BaSr2Ni (Pnna) was studied in r²SCAN, where its dNN(Sr–Ni) equals 2.98 Å and its dNN(Ba–Ni) equals 3.01 Å. Cs2Tb6N2Te7 (C2/m) was studied in r2SCAN+rVV10, where its dNN(Tb–N) equals 2.17 Å, its dNN(Tb–Te) equals 3.03 Å and its dNN(Cs–Te) equals 3.81 Å. Within r²SCAN, PdCu4Zn5 (P4/mmm) is found to have a dNN(Cu–Zn) of 2.53 Å and a dNN(Pd–Zn) of 2.62 Å. LaAg2BiS4 (P2/m) was studied in r²SCAN, where its dNN(Ag–S) equals 2.80 Å, its dNN(Bi–S) equals 2.82 Å and its dNN(La–S) equals 2.87 Å.